DFT results

According to RPBE on rescaled rev-vdW-DF2 geometries, subsurface interstitial F under the Ni-terminated δ-Ni2Si(100) surface (axes b < a < c, 1.9 F atoms/nm², most stable site up to 2.15 Å deep) (remark: the same calculation in rev-vdW-DF2 missed its lab check on pure metals) has a relative energy (on-surface fluorine taken as zero) of 3.55 eV. At the RPBE on rescaled rev-vdW-DF2 geometries level, subsurface interstitial F under the N-terminated ε-TaN(10-11) surface (8 F* per cell, areal density 9.5 nm⁻², weakest-binding one moved to its minimum-energy site in the first 2.15 Å under the surface, other F* staying adsorbed) (remark: the same calculation in rev-vdW-DF2 missed its lab check on pure metals; metastable, as a structure with another adatom moved lies lower) shows a relative energy (on-surface fluorine taken as zero) of 2.85 eV.